Simulation summary

* CaLaS2 (space group R-3m): DFT (PBEsol) (remark: without LO-TO splitting) highest zone-center phonon frequency 271 cm-1
* Ni2AgSn2 (space group P3m1): PET-OMat-S (machine-learned potential) (remark: without LO-TO splitting) highest zone-center phonon frequency 230 cm-1
* TaZrMoP3 (space group R3): PET-OMAD-S (machine-learned potential) (remark: without LO-TO splitting) highest zone-center phonon frequency 403 cm-1
* LaHBrI (space group R3m): r2SCAN+D3(BJ) (remark: without LO-TO splitting) highest zone-center phonon frequency 939 cm-1
* MgZn4Te5 (space group I-4m2): PET-MAD-S 1.6 (machine-learned potential) (remark: without LO-TO splitting) highest zone-center phonon frequency 301 cm-1
* Hf2BiN (space group P6_3/mmc): optB88-vdW (remark: without LO-TO splitting) highest zone-center phonon frequency 451 cm-1
* In4BiSb3 (space group P-43m): MACE-MPA-0 (machine-learned potential) (remark: without LO-TO splitting) highest zone-center phonon frequency 168 cm-1
* Ru2Pt (space group P-6m2): HSEsol (remark: without LO-TO splitting) highest zone-center phonon frequency 295 cm-1
* TiRh4Zn2Mg (space group P4/mmm): PET-OMat-S (machine-learned potential) (remark: without LO-TO splitting) highest zone-center phonon frequency 310 cm-1
* HfZr2Cu (space group P4/mmm): HSE06 hybrid DFT (remark: without LO-TO splitting) highest zone-center phonon frequency 172 cm-1
* Co2ZrGe2 (space group I4/mmm), (110) plane strained biaxially by +1.6%, remaining dimensions unchanged: r2SCAN meta-GGA (remark: without LO-TO splitting) highest zone-center phonon frequency 319 cm-1
* HfPdAgSn (space group F-43m): HISS (remark: without LO-TO splitting) highest zone-center phonon frequency 140 cm-1